Calculated properties

PBEsol ΔSCF on HSE06 geometries predicts that a Zr atom (bonded to 6 O at 2.08 to 2.56 Å; 1.7 Å from the defect's centre; 6.3 Å into the orthorhombic Hf0.5Zr0.5O2 from the interface) at an O vacancy (charge -2; 5.7 Å into the orthorhombic Hf0.5Zr0.5O2 from the interface) in a stack of orthorhombic Hf0.5Zr0.5O2(100) on amorphous SiO2 (remark: atoms' shifts narrowly missed their lab check; one small model of the interface; the alloy is an ordered stand-in) has a ΔEB(Zr 3d) relative to the same atom in the defect-free system of -2.05 eV, a Zr 3d initial-state shift referenced to the same atom without the defect of -1.08 eV and a screening part of the defect-induced Zr 3d core-level shift (same atom, with vs. without the defect) of -0.97 eV.

HSE06 ΔSCF on r²SCAN geometries gives an yttrium atom occupying a zirconium lattice site in monoclinic ZrO2 (P21/c, monoclinic) (charge -1, atom: Zr with 7 O at 2.00 to 2.28 Å, 4.0 Å from the defect) (remark: such values missed their lab check, which had only other elements) a Zr 3d XPS chemical shift relative to the defect-free host of -0.28 eV.

r²SCAN ΔSCF predicts that interstitial H in HfZrO4 (Pc) (polar orthorhombic phase, Hf and Zr in alternate (001) planes, charge -1, atom: Zr with 1 H at 1.95 Å and 7 O at 2.07 to 2.29 Å, 1.9 Å from the defect) (remark: such values missed their lab check, which had only other elements) has a Zr 3d XPS chemical shift relative to the defect-free host of -0.55 eV, an initial-state term of ΔEB(Zr 3d) (defective minus perfect crystal) of -0.36 eV and a final-state contribution to the Zr 3d core-level shift relative to the perfect crystal of -0.19 eV.

PBEsol ΔSCF on r²SCAN geometries predicts that a Zr atom (bonded to 6 O at 2.02 to 2.16 Å; 3.4 Å from the defect's centre; 3.0 Å into the orthorhombic Hf0.5Zr0.5O2 from the electrode's outer plane that the polarization points towards) at Cl on O's site (1.5 Å into the orthorhombic Hf0.5Zr0.5O2 from the electrode's outer plane that the polarization points towards) in a stack of orthorhombic-phase Hf0.5Zr0.5O2 layer contacted on both sides by W(001), with oxygen added at 6.0 atoms nm⁻² (remark: atoms' shifts narrowly missed their lab check; one small model of the interface; the stack has a lower, rebuilt form; includes a wider rearrangement of the stack; without the defect, a final state screened by an electron from the metal, up to 1 eV under the poorly screened one; a final state screened by an electron from the metal, up to 1 eV under the poorly screened one) has a ΔEB(Zr 3d) relative to the same atom in the defect-free system of 0.21 eV, a Zr 3d initial-state shift referenced to the same atom without the defect of 0.10 eV and a screening part of the defect-induced Zr 3d core-level shift (same atom, with vs. without the defect) of 0.11 eV.

HSE06 ΔSCF on r²SCAN geometries predicts that a zirconium atom occupying a hafnium lattice site adjacent to the hydrogen interstitial in monoclinic HfO2 (charge +1, atom: Zr with 7 O at 2.04 to 2.30 Å, part of the defect) (remark: such values missed their lab check, which had only other elements) has a Zr 3d BE shift referenced to the zirconium-on-hafnium defect with charge 0 of 0.35 eV.

r²SCAN ΔSCF on HSE06 geometries gives a Zr atom (bonded to 7 O at 2.02 to 2.28 Å; 3.0 Å from the defect's centre; 3.2 Å into the amorphous ZrO2 from the interface) at an O vacancy (charge +2; 1.7 Å into the amorphous ZrO2 from the interface) in a stack of amorphous ZrO2 film on amorphous Al2O3 (remark: atoms' shifts narrowly missed their lab check; one small model of the interface; includes a wider rearrangement of the stack) a ΔBE(Zr 3d) vs. the interior mean of defect-free amorphous ZrO2 of 0.53 eV.

r²SCAN ΔSCF on HSE06 geometries gives a Zr atom (bonded to 6 O at 2.01 to 2.16 Å; 1.6 Å into the orthorhombic Hf0.5Zr0.5O2 from the interface) in a stack of orthorhombic Hf0.5Zr0.5O2(100)/amorphous Al2O3 stack (remark: atoms' shifts narrowly missed their lab check; one small model of the interface; the alloy is an ordered stand-in) a shift in zirconium 3d binding energy from the average for atoms inside the orthorhombic-phase Hf0.5Zr0.5O2 of -0.19 eV.

r²SCAN ΔSCF gives a carbon atom occupying a silicon lattice site adjacent to a zirconium atom occupying a silicon lattice site in alpha-quartz SiO2 (P3221, trigonal) (charge 0, atom: Zr with 4 O at 1.93 to 1.97 Å, part of the defect) (remark: such values missed their lab check, which had only other elements) a Zr 3d BE shift referenced to the zirconium-on-silicon defect with charge 0 of 0.18 eV, an initial-state contribution to the Zr 3d core-level shift relative to substitutional Zr on the Si site in charge state 0 of 0.24 eV and a final-state component of the Zr 3d CLS (vs. Zr_Si with q = 0) of -0.06 eV.